Calculated properties

gaseous Sb(vinyl)Cl2, name: dichloro(vinyl)antimony
functional: ωB97M-V//ωB97X-D3(BJ)
contribution of antimony 5p atomic orbitals to the molecular orbital that loses an electron on vertical ionization: 32 %
contribution of chlorine 3p atomic orbitals to the molecular orbital that loses an electron on vertical ionization: 30 %
contribution of carbon 2p atomic orbitals to the molecular orbital that loses an electron on vertical ionization: 16 %
contribution of antimony 5s atomic orbitals to the molecular orbital that loses an electron on vertical ionization: 14 %
contribution of hydrogen 1s atomic orbitals to the molecular orbital that loses an electron on vertical ionization: 5 %
r_rms of the orbital vacated on vertical ionisation: 2.1 Å

gaseous SbO, name: antimony monoxide
functional: ωB97M-V//ωB97X-D3(BJ)
contribution of antimony 5p atomic orbitals to the molecular orbital that loses an electron on vertical ionization: 76 %
contribution of oxygen 2p atomic orbitals to the molecular orbital that loses an electron on vertical ionization: 21 %
r_rms of the orbital vacated on vertical ionisation: 1.7 Å

gaseous Sb(SiMe3), name: (trimethylsilyl)antimony
functional: ωB97M-V//ωB97X-D3(BJ)
contribution of antimony 5p atomic orbitals to the molecular orbital that loses an electron on vertical ionization: 94 %
r_rms of the orbital vacated on vertical ionisation: 1.8 Å

gaseous Sb(OEt)2, name: diethoxoantimony
functional: ωB97M-V//ωB97X-D3(BJ)
contribution of antimony 5p atomic orbitals to the molecular orbital that loses an electron on vertical ionization: 82 %
contribution of oxygen 2p atomic orbitals to the molecular orbital that loses an electron on vertical ionization: 13 %
r_rms of the orbital vacated on vertical ionisation: 1.8 Å

gaseous Sb(vinyl)2, name: divinylantimony
functional: ωB97M-V//ωB97X-D3(BJ)
contribution of antimony 5p atomic orbitals to the molecular orbital that loses an electron on vertical ionization: 78 %
contribution of carbon 2p atomic orbitals to the molecular orbital that loses an electron on vertical ionization: 22 %
r_rms of the orbital vacated on vertical ionisation: 2.1 Å